Within HSE06, the O_i–O_i complex in 4H-SiC (4H polytype, charge -1, spin 1/2, about C1 symmetry, nucleus: C with 4 Si at 1.84 to 2.00 Å and 1 O at 2.10 Å, with the most spin) (remark: this charge is never the stable one) is found to have a smallest-magnitude principal value of the ¹³C hyperfine tensor of 42.8 MHz, a middle principal component of the carbon-13 HFC tensor (ordered by magnitude) of 44.3 MHz, a largest-magnitude principal value of the ¹³C hyperfine tensor of 160 MHz and a core-polarization contribution to the ¹³C isotropic hyperfine coupling constant of -43.8 MHz.